Formula  Space group  experimental value  Theory  Remark  ΔHf [eV/atom]
hexagonal carborundum  P6_3/mmc, hexagonal  SiC (cubic, beta, F-43m): formation enthalpy = -65.3 kJ/mol (298.15 K)  WC  -  0.47
orthorhombic Ge2 Si2 V1 W1  Amm2, orthorhombic  -  DFT-LDA  doubtful: it includes the strain energy of another functional's geometry  -0.28
cubic Au1 Ni1 Rh1 Zn1  F-43m, cubic  -  DFT (PBEsol)  -  -0.09
monoclinic Hf4 S1 Se6 Te1  Pm, monoclinic  -  DFT (PBE)  doubtful: it includes the strain energy of another functional's geometry  -1.28
trigonal Ge1 O2 Zn1  P3m1, trigonal  -  DFT (PBEsol)  -  -1.06
rhombohedral As2 Ga1 In4 P3  R3m, rhombohedral  -  PBE+D3  -  -0.25
tetragonal B1 Cl1 Cu4 N2  P4/mmm, tetragonal  -  DFT (PBEsol)  -  0.14
trigonal Ge1 S1 Se1  P3m1, trigonal  -  r2SCAN meta-GGA  doubtful: it includes the strain energy of another functional's geometry  -0.18